{"compound": "dissociation of Al(CH₃CH(CH₂)CH₃)2(Cp)* into Al(CH₃CH(CH₂)CH₃)(Cp)* and CH₃CH(CH₂)CH₃* on Al/Ru-terminated RuAl(110)", "method": "harmonic transition-state theory on rev-vdW-DF2", "remark": "this method missed its lab check on barriers; the barrier may be too low, as DFT didn't follow the whole path", "base-10 logarithm of the reactive sticking coefficient at 300 °C": 0.0}
{"compound": "the reaction Si2H6* → 2 SiH3* on Si-terminated tetragonal WSi2(112) precovered with 14.5 Si per nm²", "system": "1.24 nm² cell", "method": "harmonic transition-state theory on optB88-vdW//rev-vdW-DF2", "remark": "the same calculation in rev-vdW-DF2 missed its lab check on clean surfaces' barriers; the layer rearranges into a lower form than its reference; the search may have missed a lower arrangement of the layer", "base-10 logarithm of the reactive sticking coefficient at 300 °C": -7.7}
{"compound": "reaction HCOOH* → HCO* + OH* on Ru(0001) precovered with 2.9 tmm per nm²", "system": "1.02 nm² cell, tmm: trimethylenemethane", "method": "harmonic transition-state theory on optB88-vdW//rev-vdW-DF2", "remark": "the same calculation in rev-vdW-DF2 missed its lab check on clean surfaces' barriers; any barrier to entering the layer is left out", "log10 of the reactive uptake coefficient at 300 °C, excluding site blocking by the layer": -1.9}
{"compound": "dissociation of adsorbed Rh(CH₂CHCH₂)₃ to adsorbed Rh(CH₂CHCH₂)₂ and CH₂CHCH₂ on the Rh(211) surface with CO preadsorbed at a coverage of 7.3 nm⁻²", "system": "1.78 nm² cell", "method": "harmonic transition-state theory on r2SCAN+rVV10//rev-vdW-DF2", "remark": "the same calculation in rev-vdW-DF2 missed its lab check on clean surfaces' barriers; any barrier to entering the layer is left out; the slab's lower magnetic state isn't used; may be too fast, as any rise to the separated fragments isn't counted", "log10 of the reactive uptake coefficient at 300 °C, excluding site blocking by the layer": 0.0}
{"compound": "the reaction Co(acac)3* → Co(acac)2* + acac* on Co/Si-terminated CoSi(100) precovered with 14.1 Si per nm²", "system": "1.56 nm² cell, acac: acetylacetonate", "method": "harmonic transition-state theory on RPBE//rev-vdW-DF2", "remark": "may be too fast, as any rise to the separated fragments isn't counted", "base-10 logarithm of the reactive sticking coefficient at 300 °C": -24.7}
{"compound": "CH₃OH* → CH₃O* + H* on acac-precovered Ir(111) (1.9 acac/nm²)", "system": "1.61 nm² cell, acac: acetylacetonate", "method": "harmonic transition-state theory on optB88-vdW//rev-vdW-DF2", "remark": "the same calculation in rev-vdW-DF2 missed its lab check on clean surfaces' barriers; the barrier may be too high, as the path starts above the reactants' lowest state; any barrier to entering the layer is left out", "log10 of the reactive uptake coefficient at 300 °C, excluding site blocking by the layer": -2.3}
{"compound": "reaction Ti(N(CH3)2)2Cl2* → Ti(N(CH3)2)2Cl* + Cl* on Si-terminated C54-TiSi2(111) precovered with 17.6 Ti per nm²", "system": "1.36 nm² cell", "method": "harmonic transition-state theory on optB88-vdW//rev-vdW-DF2", "remark": "the same calculation in rev-vdW-DF2 missed its lab check on clean surfaces' barriers; the program warned about an electronic state; may be too fast, as any rise to the separated fragments isn't counted", "base-10 logarithm of the reactive sticking coefficient at 300 °C": 0.0}
{"compound": "SiHCl₃* → SiHCl₂* + Cl* step on Si-terminated t-MoSi₂(112) at a (CH₃)₃CN precoverage of 2.4 nm⁻²", "system": "1.65 nm² cell", "method": "harmonic transition-state theory on RPBE//rev-vdW-DF2", "remark": "the barrier may be too low, as DFT didn't follow the whole path", "log10 of the reactive uptake coefficient at 300 °C, excluding site blocking by the layer": -27.9}
{"compound": "dissociation of adsorbed MoF₆ into adsorbed MoF₅ and F on the Cl-covered, Si-terminated Mo₃Si(110) surface (7.4 Cl nm⁻²)", "system": "1.35 nm² cell", "method": "harmonic transition-state theory on rev-vdW-DF2", "remark": "this method missed its lab check on clean surfaces' barriers; the layer rearranges into a higher form than its reference, and a lower one may exist; any barrier to entering the layer is left out; may be too fast, as any rise to the separated fragments isn't counted", "log10 of the reactive uptake coefficient at 300 °C, excluding site blocking by the layer": 0.0}
{"compound": "Mo–Cl bond scission in surface-bound Mo((CH₃)₃CN)2Cl₂, yielding Mo((CH₃)₃CN)2Cl* and Cl*, on a (110) molybdenum surface with 24.0 coadsorbed B atoms per nm²", "system": "1.75 nm² cell", "method": "harmonic transition-state theory on RPBE//rev-vdW-DF2", "remark": "the barrier may be far too high, as the path may not begin at the reactant's lowest pose; the search may have missed a lower arrangement of the layer; no saddle was found on the path; may be too fast, as any rise to the separated fragments isn't counted", "base-10 logarithm of the reactive sticking coefficient at 300 °C": -14.1}
{"compound": "reaction AlH3(N(CH3)3)* → AlH3* + N(CH3)3* on Al-terminated γ-TiAl(110) precovered with 7.3 Br per nm²", "system": "1.37 nm² cell", "method": "harmonic transition-state theory on r2SCAN+rVV10//rev-vdW-DF2", "remark": "the same calculation in rev-vdW-DF2 missed its lab check on clean surfaces' barriers; the layer has a lower arrangement that the search missed; the barrier may be too high, as the path starts above the reactants' lowest state; the saddle has no imaginary mode on a rigid slab; the surface itself rearranges; counts from the reactant's rearranged layer; the top may be too high, as its layer is in a higher form than the reactant's; may include a further rebuilding of the surface; any barrier to entering the layer is left out; the slab's lower magnetic state isn't used; may be too fast, as any rise to the separated fragments isn't counted", "log10 of the reactive uptake coefficient at 300 °C, excluding site blocking by the layer": 0.0}
{"compound": "reaction Cu(hfac)2* → Cu(CF3C(O)CC(CF3)O)(hfac)* + H* on Al-terminated θ-CuAl2(001) precovered with 2.7 C2H5 per nm²", "system": "1.83 nm² cell, hfac: hexafluoroacetylacetonate", "method": "harmonic transition-state theory on r2SCAN+rVV10//rev-vdW-DF2", "remark": "the same calculation in rev-vdW-DF2 missed its lab check on clean surfaces' barriers; the surface itself rearranges; a lower path, on which other bonds change too, may exist; may be too fast, as any rise to the separated fragments isn't counted; further bonds break past the saddle", "log10 of the reactive uptake coefficient at 300 °C, excluding site blocking by the layer": 0.0}
{"compound": "reaction SiCl₄* → SiCl₃* + Cl* on Si-terminated NbSi₂(101̄2) precovered with 6.5 CH₃ per nm²", "system": "1.53 nm² cell", "method": "harmonic transition-state theory on rev-vdW-DF2", "remark": "this method missed its lab check on clean surfaces' barriers; the barrier may be too high, as the path starts above the reactants' lowest state; the surface itself rearranges; may include a further rebuilding of the surface; the barrier may be too low, as DFT didn't follow the whole path; may be too fast, as any rise to the separated fragments isn't counted", "log10 of the reactive uptake coefficient at 300 °C, excluding site blocking by the layer": -12.0}
{"compound": "Al(CH₃)₂Cl* decomposition to Al(CH₃)₂* + Cl* over Al/Sc-terminated Al₃Sc(111) with 10.3 atoms/nm² of predeposited scandium", "system": "1.16 nm² cell", "method": "harmonic transition-state theory on RPBE//rev-vdW-DF2", "remark": "no saddle was found on the path; may be too fast, as any rise to the separated fragments isn't counted", "base-10 logarithm of the reactive sticking coefficient at 300 °C": 0.0}
{"compound": "the reaction SiI3OCH(CH2N(CH3)2)(CH3)* → SiI2OCH(CH2N(CH3)2)(CH3)* + I* on Ni/Si-terminated NiSi(010) (axes b < a < c)", "method": "harmonic transition-state theory on optB88-vdW//rev-vdW-DF2", "remark": "the same calculation in rev-vdW-DF2 missed its lab check on barriers; it probably has a faster way to split", "base-10 logarithm of the reactive sticking coefficient at 300 °C": 0.0}
{"compound": "dissociation of adsorbed TiF₄ into adsorbed TiF₃ and F on the Si/Ti-terminated Ti₅Si₃(0001) surface", "method": "harmonic transition-state theory on r2SCAN+rVV10//rev-vdW-DF2", "remark": "the same calculation in rev-vdW-DF2 missed its lab check on barriers; the saddle has no imaginary mode on a rigid slab; run without spin, with rev-vdW-DF2's change with spin added; the program warned about an electronic state", "base-10 logarithm of the reactive sticking coefficient at 300 °C": 0.0}